| formula | space group | case | functional | remark | result | measured |
|---|---|---|---|---|---|---|
| Ti6CoAu | I4/mmm | - | r2SCAN | - | density of states within about 0.2 eV of the Fermi level 1.110 states/eV per atom; shear modulus (Hill average) 55.55 GPa; Young's modulus (Hill average) 146.9 GPa; elastic constant C11 212.9 GPa; elastic constant C12 97.04 GPa; elastic constant C13 118.4 GPa | - |
| Cu1 Mg1 Se4 Zn2 | I-42m | - | r2SCAN | - | lattice constant a 5.647 Å; lattice constant c 11.54 Å; density 4.825 g/cm³; mean distance to the nearest neighbour 2.431 Å; shortest distance from Cu to its first shell of neighbours 2.397 Å; longest distance from Cu to its first shell of neighbours 2.397 Å | - |
| Lu1 Nb1 Se4 | C2/c | -1% (001) biaxial strain | r2SCAN | - | lattice constant a 7.995 Å; lattice constant b 13.88 Å; lattice constant c 6.424 Å; density 6.748 g/cm³; mean distance to the nearest neighbour 2.570 Å; shortest distance from Se to its first shell of neighbours 2.438 Å | - |
| C2 Cr1 In2 Zr3 | P3m1 | - | PBEsol | - | energy of formation -0.55 eV per atom | - |
| C10H8Cl2CuI2N2 | P-1 | - | r2SCAN+D3(BJ) | - | net moment 0.04 μB per atom | - |
| Mn4N (tetramanganese nitride) | Pm-3m | -1.5% (110) biaxial strain | r2SCAN | - | net moment 2.77 μB per atom | unstrained Mn4N (Pm-3m): saturation moment per atom = 0.24 μB |
| Cu1 Ge2 Mn1 Sr1 | I-4m2 | +3% strain along [001], no Poisson relaxation | PBEsol | - | energy relative to the unstrained cell 5.246 meV/atom; uniaxial stress, positive in tension 3.152 GPa | - |
| B3 N4 Sb1 | Amm2 | - | GFN1-xTB (tight binding) | without LO-TO splitting | top optical phonon 1619 cm⁻¹ | - |
| C3H20N4S10 | Fmm2 | - | rVV10 | - | lowest optical phonon at the zone centre (negative if imaginary) 19.22 cm⁻¹ | - |
| Mg6 O8 Sn1 | Fm-3m | -1.5% (001) biaxial strain | MS0 | - | calculated smallest direct gap 4.526 eV | - |
| C2 I6 Si1 Y6 | C2/m | - | r2SCAN+D3(BJ) | - | volume 28.7 Å³ per atom | - |
| In3 Pt1 Sn2 Sr3 | P-62m | - | r2SCAN | - | volume 27.8 Å³ per atom | - |
| Se5 Te3 W4 | P3m1 | +2% (0001) biaxial strain | PET-OMat-S+D3(BJ) (machine-learned potential) | - | volume 22.2 Å³ per atom | - |
| Nb1 Ta5 | P-3m1 | +1.5% strain along [0001], no Poisson relaxation | r2SCAN | - | mean distance to the nearest neighbour 2.859 Å; shortest distance from Nb to its first shell of neighbours 2.861 Å; longest distance from Nb to its first shell of neighbours 2.900 Å | - |
| 1T-hafnium ditelluride | P-3m1 | (0001) biaxial strain, ε∥ = -3.6%, ε⊥ = 0 | r2SCAN | - | density of states within about 0.2 eV of the Fermi level 0.256 states/eV per atom; mean Fermi velocity 5.269 10⁵ m/s | - |
| A15 niobium metal | - | - | r2SCAN | - | density of states within about 0.2 eV of the Fermi level 1.388 states/eV per atom | - |
| CdSnHg4Zn2Te8 | Cm | - | r2SCAN | doubtful | hole mass (harmonic mean over directions) 0.231 m_e | - |
| Hg1 Mn3 S4 | Pmm2 | - | PET-OMat-S (machine-learned potential) | not the ground state | energy of formation -0.44 eV per atom | - |
| S3 Se2 Te1 Zr3 | P3m1 | - | rev-vdW-DF2 | - | energy of formation -1.45 eV per atom | - |
| Hf1 Lu1 N4 Ti2 | P2/m | - | r2SCAN | - | mean distance from the Lu site to its 6 nearest neighbours 2.285 Å | - |
| CdCuTiSe4 | I-4 | - | r2SCAN | - | volume 26.1 Å³ per atom | - |
| Au3 Bi1 Na2 P1 Rb1 | R3m | - | PBEsol | doubtful: the gap is so narrow that the bands may be inverted | mean electron mass 0.17 electron masses | - |
| NbTa3Co7Cu | P3m1 | +1.5% shear strain between [1-100] and [0001] | PBEsol | - | net moment 0.19 μB per atom | - |
| K4 N8 Nb3 Ta1 | P-4 | - | LAK | - | hole mass (harmonic mean over directions) 1.000 m_e; median energy of the optical transitions 5.590 eV | - |
| C3H6N10Se3 | P1 | under 2 GPa | r2SCAN+D3(BJ) | - | lattice constant a 3.929 Å; lattice constant b 7.343 Å; lattice constant c 8.563 Å; density 2.913 g/cm³; mean distance to the nearest neighbour 1.308 Å; mean distance from the Se site to its first shell of neighbours 1.911 Å | - |
| O1 Sc3 | P6322 | +1% (0001) biaxial strain | PET-OMAD-S (machine-learned potential) | - | energy relative to the unstrained cell 1.856 meV/atom; mean in-plane stress, positive in tension 1.715 GPa | - |
| CaCdC2O6 | R-3 | on the lattice of CaMgC2O6 | r2SCAN | - | mean electron mass 1.07 electron masses | - |
| B2 Ir1 Pd1 Sc1 | I-4m2 | lattice parameters set to ScIrCoB2 values | HSE06 | - | density of states within about 0.2 eV of the Fermi level 0.219 states/eV per atom; shear modulus (Hill average) 170.6 GPa; Young's modulus (Hill average) 436.2 GPa; elastic constant C11 514.9 GPa; elastic constant C12 293.9 GPa; elastic constant C13 207.9 GPa | - |
| Au1 O2 Sc1 | R-3m | - | B3LYP | - | bulk modulus 139 GPa | - |
| C10HgMn2O10 | P-1 | +4.5% biaxial strain in the (010) plane, other dimensions held | rVV10 | - | lowest optical phonon at the zone centre (negative if imaginary) 36.41 cm⁻¹ | - |
| Br4 Cd1 Na2 | Cmmm | uniaxial strain ∥ [001]: -2.25% | LDA | doubtful | hole mass (harmonic mean over directions) 1.457 m_e | - |
| Ru2NiGa2 | I4mm | on the lattice of Ru2NiAl2 | revTPSS | - | density of states within about 0.2 eV of the Fermi level 1.226 states/eV per atom | - |